{"compound": "InGaZnO4 in the amorphous phase", "system": "O atom (neighbours Zn at 1.84 Å (which has 4 O), Ga at 1.91 Å (5 O), In at 2.15 Å (6 O)), quenched sample no. 1, free of defects, convolved with a 1 eV broadening function, energies calibrated on the observed peak of ZnO", "method": "LAK with a full core hole on r2SCAN geometries", "remark": "such values missed their lab check; a learned potential made the glass", "oxygen K-edge photoabsorption onset (defined by σ reaching 0.25 Mb) [eV]": 531.70, "O K-edge XAS intensity-weighted average energy (IWAE, 528–548 eV) [eV]": 538.57, "O K-edge XANES peak energy (peak 1 of 4) [eV]": 534.2, "E_peak (O K-edge XAS, 2nd of 4 peaks) [eV]": 535.6, "photon energy at the 3rd of 4 O K-edge absorption maxima [eV]": 537.3, "O K-edge XANES peak energy (peak 4 of 4) [eV]": 539.3}
{"compound": "amorphous In-Ga oxide (In:Ga = 1:1)", "system": "O atom (neighbours Ga at 1.85 Å (which has 5 O), In at 2.07 Å (5 O), In at 2.09 Å (6 O)), defect-free, quenched sample 2, 1 eV broadening, energy scale calibrated to ZnO's measured peak", "method": "r2SCAN with a full core hole", "remark": "such values missed their lab check; a learned potential made the glass", "oxygen K-edge photoabsorption onset (defined by σ reaching 0.25 Mb) [eV]": 531.51, "O K-edge XAS intensity-weighted average energy (IWAE, 528–548 eV) [eV]": 538.94, "O K-edge XANES peak energy (peak 1 of 4) [eV]": 533.0, "E_peak (O K-edge XAS, 2nd of 4 peaks) [eV]": 538.4, "photon energy at the 3rd of 4 O K-edge absorption maxima [eV]": 540.4, "O K-edge XANES peak energy (peak 4 of 4) [eV]": 546.1}